Task: estimate the r2SCAN meta-GGA result for a S dopant on a N site (site 3 of 3) in Ti2Nb2CN3 in P4mm, No. 99 (1 of 12 replaced).
Answer: N(E) within ~0.4 eV of E_F 0.413 states/eV per atom

Q: What does DFT (PBEsol) give for a neutral Nb-on-Ti antisite in TiNbCo5Al in Pmm2 (32-atom cell)?
A: The N(E) within ~0.4 eV of E_F is 0.811 states/eV per atom.

Task: estimate the OFR2 result for Mg14YSn in Amm2.
Answer: N(E) within ~0.4 eV of E_F 0.472 states/eV per atom

Q: What does rVV10 give for a P dopant on a Te site (site 3 of 3) in ZrMoSeTe3 in P3m1, No. 156 (1 of 12 replaced)?
A: The N(E) within ~0.4 eV of E_F is 0.409 states/eV per atom.

Q: What does optB88-vdW give for a neutral Nb vacancy in NbPd6Cu in P4/mmm (32-atom cell)?
A: The N(E) within ~0.4 eV of E_F is 0.943 states/eV per atom.

Task: estimate the r2SCAN meta-GGA result for a Nb dopant on a Ta site in Ba3Ta4O12 in Im-3m, No. 229 (1 of 8 replaced).
Answer: N(E) within ~0.4 eV of E_F 0.178 states/eV per atom

Task: estimate the r2SCAN meta-GGA result for a neutral Ge-on-Bi antisite in La6GeBi2Te3 in C2/m (36-atom cell).
Answer: N(E) within ~0.4 eV of E_F 0.355 states/eV per atom

Q: What does rev-vdW-DF2 give for Ti4AgC3 in P63/mmc, No. 194?
A: The N(E) within ~0.4 eV of E_F is 0.483 states/eV per atom.